Computed values

The band of the rock of CH3 bonded to C (mixed with the skeletal bend at Mo bonded to four N; the 4th highest in wavenumber of 4 such; one mode per cell) at the reacting site after the step N-H* + Mo(NtBu)2(NMe2)2 → N-Mo(NtBu)2(NMe2)* + HNMe2 on β-Si3N4(0001) with 6.0 NH2/nm² and 6.0 NH/nm² (1.5 nm² cell) was studied in DFT-PBEsol (remark: not checked against measurements; the product may have lower forms; less sure, as it couples to atoms that were held; rough, from few k-points), where its in-plane IR intensity per cell (x + y) equals 1.0 km/mol.

The band of the antisymmetric Si-C stretch of CH3 bonded to Si (mixed with the Al-O stretch of OH bonded to two Al; rock of CH3 bonded to Si; 2 modes per cell) at the reacting site after the step O-H* + SiMe3(NMe2) → O-SiMe3* + HNMe2 on hydroxylated α-Al2O3(0001) surface with 15.3 bridging OH groups per nm² (1.4 nm² cell) was studied in rev-vdW-DF2 (remark: not checked against measurements; the product may have lower forms), where its IR intensity per cell with the field normal to the surface equals 9.9 km/mol.

The band of the symmetric C-H stretch of CH2 bonded to N and Ru (mixed with the symmetric C-H stretch of CH3 bonded to N; one mode per cell) at the reacting site after the step NMe2* → MeN=CH2* + H* (earlier: NMe2 is adsorbed alone) on pristine Ru(0001) slab (1.0 nm² cell) was studied in DFT-PBEsol (remark: not checked against measurements; the product may have lower forms), where its IR intensity per cell with the field normal to the surface equals 7.1 km/mol.

Within DFT-PBEsol, the band of the Al-O stretch of O bonded to Al and Hf (mixed with the Hf-O stretch of OH bonded to Hf; one mode per cell) at the reacting site after the step Hf-O-H* + AlMe3 → Hf-O-AlMe2* + CH4 (earlier: HfCl4 binds at O-H and loses Cl as HCl, then H2O replaces the grafted group's Cl with OH, releasing HCl (three times)) on Q³ α-cristobalite SiO2(101) surface (4.9 SiOH nm⁻²) (1.6 nm² cell) (remark: not checked against measurements; the product may have lower forms; less sure, as it couples to atoms that were held) is found to have an IR intensity per cell with the field normal to the surface of 0.9 km/mol.